Compound, System, Theory, Remark, −kB d ln k_des/d(1/T) of the gaseous product at 250 °C [eV], Base-10 logarithm of the product desorption rate constant in s⁻¹ at 250 °C
"hydroxylated monoclinic HfO2(-111), with 2.3 terminal OH and 2.3 bridging OH per nm²", "reaction C3H9OSi* + H* → C3H10OSi at a full inhibitor layer of (dimethylamino)trimethylsilane (bound by SiMe3(NMe2) + H* → SiC3H9* + C2H7N; 3.1 per nm²), 1.31 nm² cell", transition-state theory on HSE06-D3(BJ)//r2SCAN+rVV10, r2SCAN+rVV10 missed its lab check on layers' densities and losses, 1.27, 6.1
amorphous SiO2 with 4.1 OH per nm², "reaction O-H* + Y(MeCp)3 → O-Y(MeCp)2* + MeCpH (Y(MeCp)3 = tris(methylcyclopentadienyl)yttrium), 1.45 nm² cell, gas at 10 Pa", transition-state theory on ωB97M-V//r2SCAN+rVV10, not checked against measurements; one patch of a glass that a learned potential made; the slab has a lower form, 0.84, 9.5